Computed values

| compound | space group | system | method | remark | result |
|---|---|---|---|---|---|
| gas-phase reaction GaF3 + H2O → GaF2(OH) + HF | - | - | ωB97M-V//PBE0-D3(BJ) | not checked against measurements; the saddle lies below the separated products; the reactants first form a complex; the barrier from the reactants' complex may be much higher | H$_{TS}$ − ΣH(separated reactants) at 298 K, one step -33.5 kJ mol⁻¹; single-step activation free energy from separated reactants at 298 K and 1 bar 7 kJ mol⁻¹; single-step activation free energy from separated reactants at 500 K and 1 bar 36 kJ mol⁻¹; single-step activation free energy from separated reactants at 700 K and 1 bar 64 kJ mol⁻¹ |
| individual Pd atom on the (0001) surface of Co | - | unreacted with the surface | r2SCAN+rVV10 | this method missed its lab check | single-atom adsorption strength relative to the gas-phase atom (higher = more strongly bound) 3.89 eV |
| Al(CH$_3$) on Ru(10-11) | - | 0.93 nm² cell | rev-vdW-DF2 | - | work function Φ at 1.1 nm⁻² 5.07 eV; layer-averaged Bader charge of the adsorbates at a surface density of 1.1 nm⁻² 1.13 e; work function Φ at 2.2 nm⁻² 5.03 eV; layer-averaged Bader charge of the adsorbates at a surface density of 2.2 nm⁻² 1.13 e; work function Φ at 5.4 nm⁻² 4.94 eV; layer-averaged Bader charge of the adsorbates at a surface density of 5.4 nm⁻² 1.12 e |
| gaseous SnCl2(OMe2) | - | name: dichloro(dimethyl ether)tin | ωB97M-V//ωB97X-D3(BJ) | - | Sn 5p component of the MO hosting the attached electron after dissociation of the anion 88 %; Cl 3p component of the MO hosting the attached electron after dissociation of the anion 10 %; ⟨r²⟩^(1/2) of the extra electron's orbital in the dissociated anion 2.1 Å |
| the gas-phase dissociative electron attachment e⁻ + CH2OH → HCHO + H⁻ | - | parent molecule: hydroxymethyl radical | CCSD(T)//ωB97X-D3(BJ) | not checked against measurements | thermochemical threshold at 0 K 0.49 eV |
| gaseous MoCl(NCMe)2 | - | name: bis(acetonitrile)chloromolybdenum | ωB97X-D3(BJ) | - | zero-point vibrational energy (ZPVE) 2.567 eV |
| elementary step SiClI* → SiI* + Cl* on the Si-terminated (011) surface of MnP-type RhSi (axes b < a < c) | - | - | optB88-vdW//rev-vdW-DF2 | not checked against measurements | energy change of the surface reaction, each species adsorbed on its own 0.01 eV |
| diamond cubic Si | Fd-3m | Au on a lattice site, net spin 2 μB at charge +1 and 1 μB at charge 0 | HSE06 | the spin is unsure; such energies were too low in their lab check | E$_{em}$^vert (e⁻ capture, initial q = +1) 0.80 eV; vertical optical ionization energy, electron to the conduction band, initial charge state 0 1.02 eV; E$_{em}$ for hole capture at q = 0 (vertical, if radiative) 0.12 eV; vertical hole photoionization energy of the defect in charge state +1 0.34 eV |
| β-Ga$_2$O$_3$ | C2/m | Li at the Ga position, on the Ga site with 6 O neighbours at a mean 2.00 Å, net spin 1 μB at charge -1 and 0 μB at charge -2, in a metastable form at charge -1 | HSE06 + one-dimensional multiphonon theory | such values missed their lab check badly, and real capture can be far faster | electron-capture cross section of the -1 charge state at 300 K, direct multiphonon process 8.7e-23 cm²; electron-capture cross section of the -1 charge state at 150 K, direct multiphonon process 3.3e-24 cm²; electron-capture cross section of the -1 charge state at 450 K, direct multiphonon process 1e-21 cm²; C$_n$ (300 K, direct multiphonon capture, defect charge q = -1 before capture) 2e-15 cm³/s; activation energy of the electron capture cross-section near 300 K, charge state -1 0.15 eV |
| Co/Si-terminated CoSi$_2$(110): SiClOC(CH$_3$)(CHC(CH$_3$)(O))* -> acac* + SiCl* | - | acac: acetylacetonate | harmonic transition-state theory on optB88-vdW//rev-vdW-DF2 | the same calculation in rev-vdW-DF2 missed its lab check on barriers | log10 of the forward rate constant in s⁻¹ at 200 °C 4.6; log10 of the forward rate constant in s⁻¹ at 300 °C 6.0; log10 of the forward rate constant in s⁻¹ at 400 °C 7.1; log10 k$_b$ (s⁻¹ per site, unit coverages) at 300 °C 5.2 |
| a-Al$_2$O$_3$ with an OH site density of 7.2 sites/nm² | - | reaction O-H* + Ru(tmm)(CO)3 → O-Ru(CO)3(tmm·H)* (Ru(tmm)(CO)3 = tricarbonyl(trimethylenemethane)ruthenium) at a full inhibitor layer of ethanol (bound by EtOH + OH* → C2H5O* + H2O; 5.4 per nm²), 1.11 nm² cell, gas at 10 Pa | transition-state theory on optB88-vdW//r2SCAN+rVV10 | not checked against measurements; from a constrained structure, not a true saddle; one patch of a glass that a learned potential made; the slab has a lower form; with estimated vibrations | log10 of the forward rate constant from the adsorbed state (s⁻¹) at 250 °C -32.2 |
| (311) twin boundary in rutile TiO2 | - | - | HSE06 | from thin grains and few k-points, so it can be tenths of an eV off; the two grains' band edges are offset, which narrows the gap; may depend on the cell's size | calculated bandgap 3.58 eV; highest occupied state energy referenced to the bulk valence-band maximum -0.14 eV; lowest empty level referenced to the bulk CBM 0.09 eV |
| La_Zr at the 180° domain wall on (100) in polar orthorhombic ZrO$_2$ (space group Pca2_1) | - | with the tetragonal pattern reversed and the polar layers in register, charge -1, defect at (0, 0, 0) of the non-polar parent's cell, one defect per 51 Å² of wall | r2SCAN+rVV10 | not checked against measurements; uncorrected for its images' field, which can attract the wall | domain-wall binding energy of the defect (positive = bound) 0.368 eV; magnitude of ΔE between the domains on either side of the wall 0.001 eV |
| anatase TiO2 with 1 Ca for Ti and 1 O vacancy in 16 formula units | - | lowest arrangement found, stress-free, space group Pm | DD-PBE0 on r2SCAN+rVV10 geometries | not checked against measurements; functionals give different space groups | calculated band-gap energy 3.70 eV |
| β-Si$_3$N$_4$(0001) with 6.0 × 10¹⁴ F/cm² and 6.0 × 10¹⁴ NH/cm² | - | etch step (*N)2(*NH)SiF + HF(g) + HF(g) → (*N)2SiF2···*NH2 + HF(g) (HF adding across the Si-N back bond (to *NH), with a second HF as the proton's relay), 1.50 nm² cell | r2SCAN+rVV10 | - | ZPE correction to E$_a$ (adsorbed state → TS) 0.01 eV; ZPE(TS) − ZPE(separated reactants) 0.16 eV; ΔZPE for co-adsorption of both molecules prior to reaction 0.14 eV; vibrational zero-point energy of the separated products relative to that of the separated reactants 0.16 eV |
| wurtzite AlN doped with 4.17% B on the cation sites | - | (0001) film at +2% biaxial strain, one quasi-random Al46B2N48 cell, uniform polarization reversal through the layered hexagonal structure | r2SCAN | the same calculation in r2SCAN+rVV10 missed its lab check; real films switch at far lower fields | forward-switching intrinsic E$_c$, from the steepest gradient of the energy–polarization path 30.6 MV/cm; backward intrinsic coercive field (maximum-slope estimate from the switching path) 30.6 MV/cm |
| the reactant complex of the gas-phase silylation RuCl2(CO)3 + Si2H6 → Ru(SiH3)Cl(CO)3 + SiH3Cl | - | singlet | ωB97X-D3(BJ) | - | Ru–Cl separation for the bond that undergoes scission in the reaction 2.38 Å; bond order (Mayer) of the Ru–Cl bond broken on going from reactants to products 0.84; breaking Si–Si bond length 2.32 Å; Si–Si Mayer bond order (breaking bond) 0.94; Ru–Si distance (bond formed in the reaction) 2.84 Å; Mayer bond order (MBO) of the Ru–Si bond created during the reaction 0.25 |
| a-InGaZnO$_4$ | - | O atom (bonded to 1 In, 2 Ga and 1 Zn; 3.45 Å from the defect) at an O vacancy holding two H (charge +2; as one H on metal and a hydroxyl; the missing O was bonded to 2 In, 1 Ga and 1 Zn; nearest metals Ga at 2.0 Å, In at 2.2 Å, Zn at 2.5 Å, In at 2.5 Å and Zn at 3.2 Å) | r2SCAN | not checked against measurements; a learned potential made the glass; without the cell's charged background, about 0.2 eV higher per unit of positive charge; with the core hole its sign may differ | initial-state oxygen 1s core-electron binding energy minus its mean value in the film without defects 0.31 eV; O 1s binding energy shift in the initial-state approximation, relative to the same atom without the defect 0.43 eV |
| bare GaAs(001)-β2(2×4) | - | reaction HCl(g) → Cl* + H* (dissociative adsorption) at the two atoms of one dimer (bare As and bare As), the dimer is a top one, 2.55 nm² cell | HSE06-D3(BJ)//r2SCAN+rVV10 | r2SCAN+rVV10 missed its lab check on barriers; the saddle may be that of another motion | reaction barrier starting from an intermediate, E$_{act}$ 2.11 eV; E$_{TS}$ relative to separated reactants 0.62 eV; reverse activation barrier with an intermediate as starting state 1.34 eV |
| reaction MoCp2Cl2* + H* → MoCp2Cl* + HCl* on Mo(110) | - | - | optB88-vdW//rev-vdW-DF2 | the same calculation in rev-vdW-DF2 missed its lab check; the barrier may be far too high, as the path may not begin at the reactant's lowest pose; probably too high; only an estimate, as no saddle converged | transition-state energy relative to the separately adsorbed reactants 3.24 eV |
| amorphous HfO$_2$ capacitor with TiN(111) electrodes and 5.2 excess O atoms per nm² | - | mean line of the regular N atoms inside the electrode in a stack | r2SCAN ΔSCF | one small model of the interface; the stack has a lower, rebuilt form | N 1s binding energy relative to the Fermi level, calibrated to one measured line 397.06 eV |
| dipolar dissociation (DD) channel e⁻ + NbF$_4$Cl → Cl⁻ + [NbF$_4$]⁺ + e⁻ (gas phase) | - | - | PBE0-D3(BJ)//ωB97X-D3(BJ) | not checked against measurements | thermochemical threshold at 0 K 8.26 eV |
| t-HfO$_2$ (112) slab in vacuum (P42/nmc, 8 cation layers) | - | indexed on a 3.6 × 3.6 × 5.2 Å cell, with 1 NH3 taken up on each face per 36 Å² cell | r2SCAN+rVV10 | not checked against measurements; it may have no barrier to the lower form; sensitive to the arrangement of H; only metastable; the k-mesh can miss a band edge | bulk-referenced electron affinity (average of the two surfaces) 2.25 eV |
| 4H-SiC(0001), with one OH on each top Si atom | - | reaction O-H* + SiMe3(NMe2) → O-SiMe3* + HNMe2 (SiMe3(NMe2) = (dimethylamino)trimethylsilane), 0.98 nm² cell, gas at 10 Pa | transition-state theory on optB88-vdW//r2SCAN+rVV10 | r2SCAN+rVV10 missed its lab check on sticking probabilities; a higher saddle may lie on the way; on the hexagonally stacked one of this polytype's two terraces | log10 of the net rate per site in s⁻¹ at 150 °C, ignoring competing reactions -17.4; log10 of the net rate per site in s⁻¹ at 250 °C, ignoring competing reactions -15.1; log10 of the net rate per site in s⁻¹ at 350 °C, ignoring competing reactions -13.5; log10 of the net rate per site in s⁻¹ at 450 °C, ignoring competing reactions -12.3 |